DFT results

| crystal | case | functional | remark | ΔIP vs. bare film (bulk VBM reference, mean of both surfaces) [eV] |
|---|---|---|---|---|
| vacuum-separated HfO2 (101) slab containing 6 cation planes and constructed from the non-centrosymmetric orthorhombic structure (space group Pca2_1) | c as polar axis, positive polar surface functionalized with OH⁻ and negative one with H⁺, areal density 1 per 36 Å² each | one-shot HSE06 on r²SCAN+rVV10 orbitals and geometries | not checked against measurements; sensitive to the arrangement of H | -0.42 |